First-principles data

CH3OH* on Rh(111) bearing 2.5 pre-adsorbed N,N′-dimethylacetamidinate (Me-amd) ligands per nm², 1.57 nm² cell, Me-amd: N,N'-dimethylacetamidinate | optB88-vdW//rev-vdW-DF2 (remark: the same calculation in rev-vdW-DF2 missed its lab check on clean surfaces; the clean surface's cell may differ in width; it binds differently on the clean surface) | change in adsorption energy relative to the clean surface (positive = weaker binding): -0.15 eV